Simulation summary

Q: What does HSE06@PBE give for NaKGeF₆ (F4̄3m, cubic)?
A: The computed largest energy gap near the Fermi level is 8.079 eV and the computed electronic gap between occupied and empty levels is 8.079 eV.

Q: What does PBE give for Bi₂Li₃Na₃ (P6̄m2, hexagonal)?
A: The ΔHf is -0.40 eV per atom.

Q: What does PBEsol give for N substituting for O (site 2 of 4) in HfZr2TiO8 (P2) (1 in 32)?
A: The total spin magnetic moment of the cell is 1 Bohr magnetons and the largest on-site spin moment is 0.543 Bohr magnetons.

Task: estimate the PET-OMat-S (machine-learned potential) result for the point defect V(Cu)× in Al₂CuCo (P4/mmm, tetragonal) (32-atom supercell, elemental reference states).
Answer: defect formation energy 0.56 eV